KCu3V4O12 (space group R-3) was studied in PBE+U, where its ΔHf equals -1.91 eV/atom.
tetragonal LuNi₂Si₃ (space group I4/mmm, tetragonal) was studied in r2SCAN meta-GGA, where its ΔHf equals -0.70 eV/atom.